First-principles data

formula, symmetry, case, theory, result, measured
Mo3OsPt2 intermetallic, "P2_1/m, monoclinic", -, r2SCAN, formation energy from the elements -0.29 eV atom⁻¹, -
Li8Ge2TeSe7, "Pmn2_1, orthorhombic", -, "the study of doping limits (r2SCAN+rVV10, against HSE06's band edges)", n-type Fermi-level limit below E_C 0.65 eV; VBM-referenced Fermi energy at the hole-doping limit 0.88 eV; lower of the n-type and p-type doping limits 0.65 eV, -
calcium copper zinc oxide Ca7Cu8ZnO16, "P4mm, tetragonal", (1 1 2) face, r2SCAN, surface energy per unit area 1.13 J/m², -
Co6Ta2Mo2O17, R32, -, r2SCAN+U+rVV10, formation energy from the elements -1.93 eV atom⁻¹, -
NaCaMgHfCo3Si3, "P4/nmm, tetragonal", -, r2SCAN+rVV10, formation energy from the elements -0.47 eV atom⁻¹, -
Ga4Sb3As, "I-42m, tetragonal", -, r2SCAN+rVV10, cell volume per atom 26.9 Å3/atom, -
Li2Al2TiSi3O12, P21, -, r2SCAN, shear modulus G 49 GPa; tensile modulus 113 GPa, -
Na3Ga3(TeO6)(AsO4)2, "P321, trigonal", -, PBEsol, hydrogenic donor ionization energy E_D 63.0 meV; orbit radius of a donor electron in the hydrogenic model 9.7 Å; static dielectric constant for point-charge screening 12.6, -
calcium titanium nitride CaTiN2, "Cmc2_1, orthorhombic", (0 1 0) face, r2SCAN, "E_ad (intact H2, r2SCAN) -0.18 eV", -
bismuth ruthenium sulfide BiRuS, "P2_1/c, monoclinic", (0 1 0) face, r2SCAN, VBM depth below vacuum 4.52 eV, -
TaPt intermetallic, "P4/mmm, tetragonal", (1 0 1) face, r2SCAN, surface energy per unit area 2.35 J/m², -
ScAlSiTe, "P-3m1, trigonal", -, r2SCAN+rVV10, cell volume per atom 23.6 Å3/atom, -
Zr6TaIn3C6Bi2, P3m1, -, r2SCAN+rVV10, calculated density 8.25 g/cm3; energy relative to competing phases 42 meV atom⁻¹; E_coh per atom 6.47 eV atom⁻¹; N(E_F) 0.20 per eV per atom, -
Sr3Au2, R-3, -, r2SCAN+rVV10, incompressibility 32 GPa, -
cesium lanthanum iridium silicide CsLa3Ir3Si10, "Cmcm, orthorhombic", -, r2SCAN, formation energy from the elements -0.76 eV atom⁻¹, -
α-boron suboxide, -, -, r2SCAN, shear modulus G 220 GPa; tensile modulus 504 GPa, "shear modulus 198 GPa (ceramic, 298 K, with <1% B2O3, extrapolated to zero porosity), Young's modulus 459 GPa (ceramic, 298 K, with <1% B2O3, extrapolated to zero porosity)"